With transition-state theory on HSE06-D3(BJ)//r2SCAN+rVV10, we obtain for the reaction [C8H17O3P]H* + MoO2Cl2 → [C8H17O3P]MoO2Cl* + HCl at a full inhibitor layer of octylphosphonic acid (bound by OctPO3H2 + OH* → PC8H18O3* + H2O; 4.1 per nm²) on amorphous SiO<sub>2</sub> with 4.1×10¹⁴ OH/cm² (surface cell area 1.45 nm², p = 10 Pa) (remark: not checked against measurements; a chelated product may be lower; one patch of a glass that a learned potential made; the separated products may be too high; the slab has a lower form; with estimated vibrations) an E<sub>a</sub>,des of the gaseous product at 400 °C (Arrhenius) of 0.52 eV and a log10 of the desorption rate constant of the gaseous product in s⁻¹ at 400 °C of 12.0.